DFT results

[r2SCAN+U] Ba2CmWO6 (C2/m): electron effective mass at 4° from the normal to the bc plane = 0.57 m_0, conduction-band effective mass at 4° from the c axis = 1.6 m_0, conduction-band effective mass along b = 1.7 m_0